monoclinic WTa6B7 (space group C2/m, #12)
functional: MACE-MPA-0 (machine-learned potential)
frequency of the lowest Γ-point optical mode (negative values denote imaginary frequencies): 117.7 cm^-1

high quartz (SiO2), +1% uniaxial strain parallel to [0001]
functional: vdW-DF2
frequency of the lowest Γ-point optical mode (negative values denote imaginary frequencies): -72.24 cm^-1

delta-WN, +1% uniaxial strain parallel to [1-100]
functional: PET-OMat-S (machine-learned potential)
frequency of the lowest Γ-point optical mode (negative values denote imaginary frequencies): 324.5 cm^-1

monoclinic YGaIn2N4 (space group Pm, #6)
functional: PBEsol
frequency of the lowest Γ-point optical mode (negative values denote imaginary frequencies): 83.01 cm^-1

monoclinic Hf3TeSSe4 (space group Cm, #8)
functional: PET-OMat-S (machine-learned potential)
remark: doubtful: it relaxed to a cell whose proportions differ from the given one's by over 8%
frequency of the lowest Γ-point optical mode (negative values denote imaginary frequencies): 48.48 cm^-1

monoclinic Nb4Ti4C5 (space group Cm, #8)
functional: PET-OMat-S (machine-learned potential)
frequency of the lowest Γ-point optical mode (negative values denote imaginary frequencies): 177.2 cm^-1

trigonal Cd3Se2Te (space group P3m1, #156), +1% (0001) biaxial strain
functional: PBEsol
frequency of the lowest Γ-point optical mode (negative values denote imaginary frequencies): 27.05 cm^-1

NaGa4 (space group I4/mmm)
functional: PBEsol
frequency of the lowest Γ-point optical mode (negative values denote imaginary frequencies): 56.95 cm^-1

trigonal CuAl2 (space group P-3m1, #164), -2% (0001) biaxial strain
functional: PET-OMat-S (machine-learned potential)
frequency of the lowest Γ-point optical mode (negative values denote imaginary frequencies): 73.10 cm^-1

orthorhombic Zr2BiKO6 (space group Pmm2, #25)
functional: MACE-MPA-0 (machine-learned potential)
frequency of the lowest Γ-point optical mode (negative values denote imaginary frequencies): -45.37 cm^-1

cubic Cu2Ni (space group Fm-3m, #225)
functional: RPBE
frequency of the lowest Γ-point optical mode (negative values denote imaginary frequencies): 177.3 cm^-1

VS2, isolated sheet
functional: PET-OMat-S (machine-learned potential)
frequency of the lowest Γ-point optical mode (negative values denote imaginary frequencies): 205.3 cm^-1